Simulation summary

Crystal; System; Functional; Remark; Reaction threshold energy from thermochemistry at 0 K [eV]
gas-phase dissociative ionization e⁻ + EtNH2 → NHEt⁺ (rearranged) + H + 2 e⁻; parent molecule: ethylamine; CCSD(T)//ωB97X-D3(BJ); -; 9.57
the gas-phase ion-pair formation e⁻ + (SiMeCl2)2 → CH3SiCl2SiCl2CH2⁺ (rearranged) + H⁻ + e⁻; parent molecule: 1,1,2,2-tetrachloro-1,2-dimethyldisilane; r2SCAN-D4//ωB97X-D3(BJ); not checked against measurements; 9.37
gas-phase dissociative ionization e⁻ + GeCl2(OMe) → GeCl2⁺ + OCH3 + 2 e⁻; -; B2GP-PLYP-D3(BJ)//ωB97X-D3(BJ); not checked against measurements; 11.83
gas-phase dissociative ionization e⁻ + Ru(C6H6)(chd) → Ru(chd)⁺ + C6H6 + 2 e⁻; chd: 1,3-cyclohexadiene; PBE0-D3(BJ)//ωB97X-D3(BJ); not checked against measurements; 9.07
reaction N(OH)(g) + e⁻ → N⁺(g) + OH⁻(g) + e⁻; -; r2SCAN-D4//ωB97X-D3(BJ); not checked against measurements; 16.38
gas-phase dissociative electron attachment e⁻ + AlMe2(NEtMe) → AlMe(NEtMe)⁻ + CH3; -; r2SCAN-D4//ωB97X-D3(BJ); not checked against measurements; 2.43
the gas-phase dissociative electron attachment e⁻ + HfCl4(C2H4) → HfCl3(C2H4) + Cl⁻; -; PBE0-D3(BJ)//ωB97X-D3(BJ); not checked against measurements; 0.47
gas-phase ion-pair formation e⁻ + SiMe2(OMe)2 → SiMe2(OMe)⁺ + OCH3⁻ + e⁻; -; PBE0-D3(BJ)//ωB97X-D3(BJ); not checked against measurements; 9.53
the gas-phase dissociative ionization e⁻ + Nb(NtBu)(OH)3 → Nb(OH)3⁺ + NtBu + 2 e⁻; -; ωB97M-V//ωB97X-D3(BJ); not checked against measurements; 11.85
gas-phase dissociative electron attachment e⁻ + AsCl2(NEtMe) → AsCl2 + NEtMe⁻; -; r2SCAN-D4//ωB97X-D3(BJ); not checked against measurements; 1.81
gas-phase dissociative electron attachment e⁻ + AsCl2(NEtMe) → AsCl(NEtMe) + Cl⁻; -; ωB97M-V//ωB97X-D3(BJ); not checked against measurements; -0.25
gas-phase dissociative ionization e⁻ + HfF4(NMe3) → HfF3(NMe3) + F⁺ + 2 e⁻; -; B2GP-PLYP-D3(BJ)//ωB97X-D3(BJ); not checked against measurements; 24.44